Calculations on tetragonal CeFe₂Si₂(101) in I4/mmm (10.9 Å thick) with LDA (remark: doubtful) yield a workfunction of 5.04 eV. With PBE+D3(BJ), we obtain for a sheet of CdHgCl4 in C2/m (1 layer) a ⟨d_NN⟩ of 2.666 Å, a separation of the outermost nuclei along the surface normal of 2.954 Å, a cell length a of 3.878 Å and a b-axis length of 6.731 Å. Calculations on rhombohedral AsLi₆Sb(101̄0) in R3̄m (6.5 Å thick) with r2SCAN yield an ionization potential (IP) of 3.39 eV. With PBEsol, we obtain for monoclinic NiPdSi₂(100) in P2₁ (9.0 Å thick) a workfunction of 4.97 eV. Calculations on Au2AgSn in P-6m2 with PBE yield a near-Fermi-level density of states (DOS, window half-width ≈ 0.4 eV) of 0.444 states/eV per atom. With r2SCAN, we obtain for rhombohedral AgCl₂Li(101̄0) in R3̄m (7.5 Å thick) an ionization potential (IP) of 6.60 eV. With PBE, we obtain for a neutral germanium-on-silicon antisite defect (Ge_Si) (site 1 of 4) in monoclinic GeSi₄ in C2/m (30-atom simulation cell) an average outward breathing displacement of the defect's nearest neighbours of 0.044 Å and a maximum atomic displacement in the host lattice of 0.045 Å. Calculations on TiMo2 in P21/m with PBEsol yield a cell length a of 2.748 Å, a b-axis length of 4.413 Å, a length of lattice vector c of 7.614 Å, a mass per unit volume of 8.624 g/cm^3, a ⟨d_NN⟩ of 2.667 Å and a β (conventional cell) of 90.48 °. With LDA, we obtain for a slab model of the (100) surface of AgIn (ca. 7 Å thick, in the ordered crystal's own setting, outermost In sites occupied by Sn) a workfunction of 4.38 eV. Calculations on KLaHf2O6 in I-42m with HSE06 yield a computed width of the largest electronic gap close to E_F of 5.750 eV and a computed gap between the highest occupied and lowest unoccupied levels of 5.750 eV. Calculations on wurtzite AlSb(101̄0) in P6₃mc (11.3 Å thick) with PBEsol yield an ionization potential (IP) of 4.88 eV. In experiments on AlSb (phase not stated), the ionisation energy is 5.22 eV (photothreshold). With LDA, we obtain for a neutral antimony-on-gallium antisite defect (Sb_Ga) (next to 1 As and 3 Sb) in trigonal AsGa₂Sb in P3m1 (36-atom simulation cell) a largest atomic spin magnetic moment of 0.000 μ_B. Calculations on a slab model of the (001) surface of Cu₂S (~8 Å thick) with r2SCAN yield an electron affinity of 3.52 eV. With PBEsol, we obtain for orthorhombic In₂PtSr in Cmcm (remark: doubtful: it includes the strain energy of another functional's geometry) a ΔH_f of -0.70 eV/atom. With r2SCAN, we obtain for hafnium at the calcium position (Hf_Ca) in B2 CaTl (6.25% Hf doping) a cell length a of 3.835 Å, a mean dopant–neighbour distance over the 8 closest atoms of 3.181 Å and a per-atom volume change ΔV/V_0 of -1.720 %. With HSE06@PBE, we obtain for the (001) surface of SnSiO4 in P21 (9.4 Å film) an ionization potential (IP) of 9.55 eV.